DFT results

zircon-type VBiO4 was studied in DD-PBE0, where its calculated largest gap near E_F equals 3.980 eV and its calculated HOMO-LUMO energy gap ΔE_HL equals 3.980 eV.
Substitutional hafnium on the titanium site (Hf_Ti) in AlNbTiC (#164) (12.5% Hf-doped) was studied in r2SCAN, where its lattice parameter a equals 3.092 Å, its c equals 13.90 Å, its mean distance between the dopant and its 3 nearest neighbours equals 2.208 Å and its ΔV/V (per-atom volumes) equals 1.167 %.
The neutral barium vacancy (V_Ba) (9-fold site) in MgBa2P2 (#36) (30 atoms per supercell) was studied in r2SCAN (remark: doubtful: the moment doesn't fit the electron count, so bands are partly filled on this k-mesh), where its net μ_spin per cell equals 1.814 Bohr magnetons and its maximum atom-resolved spin moment equals 0.373 Bohr magnetons.
A neutral Sc vacancy (site 4 of 4) in Sc5In3N8 (Fmm2) (32-atom cell, from the pure elements) was studied in LDA (remark: doubtful: it includes the strain energy of another functional's geometry), where its E_f equals 9.52 eV.
Within MACE-MPA-0+D3(BJ) (machine-learned potential), ordered W0.2Mo0.8S0.8Se1.2 (#8) is found to have a min. optical phonon freq. at Γ (imag. as negative) of 50.58 cm-1.
Within PBEsol, ordered Ta0.5Nb0.5Co (#11) is found to have a formation energy from the elements of -0.20 eV/atom.
Within HSE06, the neutral palladium vacancy (V_Pd) in GaCuPdCa (#160) (32 atoms per supercell) is found to have a N(E) within ~0.4 eV of E_F of 0.375 states/eV per atom.
Within HSE06, the (10-11) HfSc4N4 surface (#166) (8.2 Å thick film) (remark: doubtful: it includes the strain energy of another functional's geometry) is found to have a surface formation energy of 2.32 J/m2.
BaGa (I4/mmm) was studied in r2SCAN, where its N(E) within ~0.4 eV of E_F equals 0.703 states/eV per atom.
Within HISS+SOC, the (001) surface of marrite (PbAgAsS3) (10.9 Å thick film) is found to have a calculated E_gap of 2.33 eV.
Within rVV10+SOC, the (10-10) surface of NbIr3 (P63/mmc) (9.6 Å film) is found to have a surface formation energy of 3.07 J/m2.
Substitutional manganese on the aluminum site (Mn_Al) in AlB2 (#191) (1 out of 24) was studied in r²SCAN+rVV10, where its N(E) within ~0.4 eV of E_F equals 0.122 states/eV per atom, its DOS spin polarization near E_F equals 3.17 %, its net μ_spin per cell equals 2.877 Bohr magnetons and its maximum atom-resolved spin moment equals 3.148 Bohr magnetons.